Simulation summary

compound, case, method, remark, molecular adsorption energy (negative if bound) [eV]
amorphous Al2O3 with 7.2 OH per nm², "MoCl5 adsorbed on a full inhibitor layer of aniline (bound by aniline + OH* → C6H6N* + H2O; 4.5 per nm²), less one molecule per cell,, 1.11 nm² cell", r2SCAN+rVV10, "not checked against measurements; one patch of a glass that a learned potential made; the adsorbed precursor has a lower state, perhaps behind a barrier; the slab has a lower form", -0.75
a-HfO₂ with a surface OH coverage of 6.7 per nm², "(cyclopentadienyl)tris(dimethylamido)hafnium adsorbed on a full inhibitor layer of isopropanol (bound by iPrOH + OH* → C3H7O* + H2O; 5.0 per nm²), 1.19 nm² of surface per supercell", ωB97M-V//r2SCAN+rVV10, not checked against measurements; one patch of a glass that a learned potential made, -0.89
clean Mo(110) surface, "1,3-dimethylimidazol-2-ylidene adsorbed, 1.12 nm² of surface per supercell", RPBE//r2SCAN+rVV10, not checked against measurements, -1.62
clean Cu(111) surface, "tetrakis(dimethylamido)hafnium adsorbed on a full inhibitor layer of hexanethiol (bound by HexSH → C6H13S* + ½ H2; 6.1 per nm²), less one molecule per cell,, 1.48 nm² of surface per supercell", rev-vdW-DF2//r2SCAN+rVV10, not checked against measurements, -0.52
a-SiO₂ with a surface OH coverage of 4.1 per nm², "tetrakis(dimethylamido)hafnium adsorbed on a full inhibitor layer of 1,3-diisopropylimidazol-2-ylidene (bound by IiPr + H* → C9H17N2*; 0.7 per nm²), 1.45 nm² of surface per supercell", optB88-vdW//r2SCAN+rVV10, not checked against measurements; includes a rearrangement of the surface; one patch of a glass that a learned potential made; the slab has a lower form, -1.61
bare W(110), "(diisopropylamino)silane adsorbed on a full inhibitor layer of butanethiol (bound by BuSH → C4H9* + S* + ½ H2; 2.7 per nm²), 1.48 nm² cell", rev-vdW-DF2//r2SCAN+rVV10, "not checked against measurements; the inhibitors move aside, over an unknown barrier", -1.18
"TiN (100), bare", "(dimethylamino)trimethylsilane adsorbed, 1.16 nm² of surface per supercell", r2SCAN+rVV10, not checked against measurements, -1.21
a-InGaZnO₄ with a surface OH coverage of 6.9 per nm², "tricarbonyl(trimethylenemethane)ruthenium adsorbed on a full inhibitor layer of (dimethylamino)trimethylsilane (bound by SiMe3(NMe2) + H* → SiC3H9* + C2H7N; 3.4 per nm²), 1.16 nm² of surface per supercell", r2SCAN+rVV10, not checked against measurements; one patch of a glass that a learned potential made; the slab has a lower form, -0.41
a-Si₃N₄ surface bearing 4.3 NH₂ groups and 4.3 NH groups per nm², "tetrakis(dimethylamido)hafnium adsorbed on a full inhibitor layer of butylamine (bound by BuNH2 → C4H11N*; 1.7 per nm²), less one molecule per cell,, 1.16 nm² of surface per supercell", HSE06-D3(BJ)//r2SCAN+rVV10, not checked against measurements; one patch of a glass that a learned potential made; the slab has a lower form, -1.53
"H-terminated Si(100)-(2×1), one H per surface dimer atom", "SiH3Cl adsorbed, 1.18 nm² of surface per supercell", ωB97M-V//r2SCAN+rVV10, not checked against measurements, -0.34
"NH₂/NH₃-terminated AlN(0001), with NH₂ on 3/4 and NH₃ on 1/4 of the topmost Al atoms", "bis(cyclopentadienyl)dimethylhafnium adsorbed, 1.00 nm² of surface per supercell", r2SCAN+rVV10, not checked against measurements; the polar slab has an unscreened field, -0.68
a-TiO₂ with a surface OH coverage of 4.1 per nm², "H2O adsorbed on a full inhibitor layer of acetic acid (bound by AcOH + OH* → C2H3O2* + H2O; 4.1 per nm²), 1.46 nm² of surface per supercell", optB88-vdW//r2SCAN+rVV10, r2SCAN+rVV10 missed its lab check on layers' densities and losses; includes a rearrangement of the surface; one patch of a glass that a learned potential made, -0.68